With HSE06 on r2SCAN geometries, we obtain for a Zn atom (bonded to 4 O; 3.74 Å from the defect) at an O vacancy (charge 0; the missing O was bonded to 1 In and 2 Zn; nearest metals Zn at 1.4 Å, In at 1.7 Å, Zn at 1.8 Å, In at 3.2 Å and Zn at 3.5 Å) in amorphous InGaZnO4 (cooled at 270 K/ps) (remark: such values missed their lab check; a learned potential made the glass; the structure isn't a minimum in HSE06) a quadrupole coupling C_Q of ⁶⁷Zn of 22.3 MHz.